Calculated properties

Calculations on ordered MgHf0.5Ti0.5 (space group R3m, rhombohedral) with r2SCAN yield a states at the Fermi level per eV per atom of its element (Hf 5d) of 0.56 and a states at the Fermi level per eV per atom of its element (Ti 3d) of 0.83.

Calculations on Nb3TeI4Cl3 (space group P3m1, trigonal) with r²SCAN+rVV10 yield a mean Bader charge (Nb) of 1.39 e, a mean Bader charge (Te) of -0.44 e, a mean Bader charge (I) of -0.47 e and a mean Bader charge (Cl) of -0.61 e.